DFT results

LaW8C9 (space group Cc) (middle pair) was studied in DFT-HSE06, where its electronic density of states near the Fermi level (within about 0.4 eV) equals 0.293 states/eV per atom.

Ge at the Se position (site 1 of 3) in Ag$_3$PSe$_4$ (space group #31) (1 of 16 replaced) was studied in DFT-HSE06, where its calculated maximum bandgap in the neighbourhood of the Fermi energy equals 1.216 eV and its calculated HOMO-LUMO gap equals 1.216 eV.

Within DFT-PBEsol, a (10-10) film of Sr5Mg (about 12 Å thick ({11-20} on the underlying hexagonal axes), with Cd for the outermost Sr) is found to have a vacuum work function of 2.49 eV.

Within MEAM (force field), NiMn$_3$ (space group #139) is found to have an incompressibility of 145 GPa.